Simulation summary

HfNbO4 (space group I41md, #109)
functional: r²SCAN
average on-site harmonic force constant for hafnium: 315 N/m
average on-site harmonic force constant for niobium: 301 N/m
average on-site harmonic force constant for oxygen: 187 N/m